| formula | symmetry | functional | result |
|---|---|---|---|
| monoclinic CaScAg6 | #12 | r²SCAN | volume 19 A^3/atom |
| orthorhombic TaNbMo | #42 | r²SCAN | optical reflectivity R at 450 nm 58 %; optical reflectivity R at 550 nm 58 %; optical reflectivity R at 633 nm 59 %; optical reflectivity R at 650 nm 60 % |